{"formula": "SSbSc4Te3", "sg": "Cm", "xc": "SG4", "remark": "doubtful: it includes the strain energy of another functional's geometry", "mixing energy relative to Sc4SbTe4 and Sc4SbS4 in the C2/m structure [meV/atom]": 14.28}